Simulation summary

crystal  space group  theory  remark  result
Rb3RhCl5F  Cm, No. 8  HLE17  doubtful  directional harmonic mean hole mass ⟨1/m$_{h}$*⟩⁻¹ 8.148 mₑ
Sc2GaAlN4  C2/m  r²SCAN  -  directional harmonic mean hole mass ⟨1/m$_{h}$*⟩⁻¹ 0.614 mₑ
TaNb$_{3}$S$_{10}$  P1  r²SCAN  -  directional harmonic mean hole mass ⟨1/m$_{h}$*⟩⁻¹ 0.517 mₑ; Ta$_{2}$S$_{5}$–Nb$_{2}$S$_{5}$ mixing energy (C2/c endmembers as reference) 0.309 meV per atom
Al$_{4}$SeS$_{5}$  Cm  HSE06+D3(BJ)  -  directional harmonic mean hole mass ⟨1/m$_{h}$*⟩⁻¹ 0.706 mₑ; VRH shear modulus G 25.48 GPa; isotropic Young's modulus in the Voigt–Reuss–Hill (VRH) scheme 65.59 GPa; highest Gamma-point phonon wavenumber of the calculated cell 516.4 cm^-1; Al$_{2}$S$_{3}$–Al$_{2}$Se$_{3}$ mixing energy (Cmc21 endmembers as reference) 10.89 meV per atom; Hill-averaged Poisson ratio 0.287